Simulation summary

O2 adsorbed on Ru(0001) precovered with 1.3 (EtCp) per nm² (1.59 nm² cell) was studied in rev-vdW-DF2 (remark: an adsorbed state may be short-lived; only a state on top of the layer, and a chemisorbed one may have been missed), where its O-O bond length of the adsorbed species equals 1.24 Å.